Computed values

Task: estimate the r²SCAN result for HgB12H12 in C2/c.
Answer: mdh* 3.2 mₑ, hole effective density of states (Nv) at 300 K 1.4e+20 cm^-3 and energy offset between the first and second valence bands 0.00 eV